Calculated properties

| formula | symmetry | system | theory | electronic density of states near the Fermi level (within about 0.2 eV) [states/eV per atom] | average Fermi velocity [10⁵ m/s] |
|---|---|---|---|---|---|
| RuRh | I41/amd | - | WC | 1.224 | 4.961 |
| Ge2SiC | Pmm2 | +3% biaxial strain in the (001) plane | WC | 0.212 | 8.742 |